Simulation summary

[DFT-LDA] orthorhombic SnTe (Pnma) (remark: doubtful: the gap is so narrow that the bands may be crossed or inverted): calculated E_gap = 0.13 eV [experiment: SnTe (NaCl type, Fm-3m): band gap = 0.18 eV (300 K)]
[SG4] monoclinic Ta4SeS11 (Pm), (010) in-plane biaxial strain of +1%: density of states within about 0.4 eV of the Fermi energy = 0.189 states/eV per atom
[evGW0@PBEsol] chalcopyrite CuBSe2 (I-42d): calculated E_gap = 2.12 eV
[DFT-LDA] tetragonal MnFe3Al4 (P4/mmm): V/N = 11.4 A^3/atom
[PBEsol+SOC] cubic Cs2NaFeBr6 (Fm-3m) (remark: not the ground state): total magnetic moment per atom = 0.50 μ_B/atom
[HSE06+D3] trigonal WMo2Se4Te2 (P3m1), +3.6% [11-20] uniaxial strain: lattice constant a = 3.344 Å, c-axis lattice parameter = 20.71 Å, calculated density = 7.674 g/cc, mean distance to the closest neighbouring atom = 2.563 Å, min. Te–1NN distance = 2.661 Å, longest Te bond length in the first coordination shell = 2.687 Å
[optPBE-vdW] MnFeCo2Ni4 (Pmm2), on the lattice of MnFePd2Ni4: density of states within about 0.2 eV of the Fermi energy = 0.958 states/eV per atom, spin polarization ratio near the Fermi energy = -53.43 %, largest on-site spin moment = 3.426 μ_B
[r2SCAN meta-GGA] monoclinic Ge6S3Se2Te (Cm) (remark: doubtful: it includes the strain energy of another functional's geometry): E_f = -0.12 eV per atom